trigonal HfMoTe2SeS in P-3m1, temperature: 300, bands: hse06 by Boltzmann transport at a constant relaxation time (r2SCAN's bands fitted to HSE06's, with spin-orbit coupling) => S (undoped, T = 300 K) -180 μV K⁻¹